{"formula": "orthorhombic Cs2MnTiTe4", "sg": "Fddd, #70", "xc": "r²SCAN+rVV10", "electron effective mass along a [m_0]": 1.2, "effective electron mass in the b direction [m_0]": 2.6, "electron effective mass along c [m_0]": 9.5}
{"formula": "monoclinic Sr2DyRuO6", "sg": "P21/c, #14", "xc": "r2SCAN", "effective electron mass in the b direction [m_0]": 0.61, "electron effective mass along a [m_0]": 0.73}
{"formula": "BaVMo2O8", "sg": "P-3m1", "xc": "r²SCAN+U", "me* in the ab plane [m_0]": 2.4, "electron effective mass along c [m_0]": 2.4}
{"formula": "K2Sn2Se5", "sg": "C2/c", "xc": "r²SCAN+rVV10", "electron effective mass along c [m_0]": 0.23, "electron effective mass perpendicular to the bc plane [m_0]": 0.95, "effective electron mass in the b direction [m_0]": 1.8}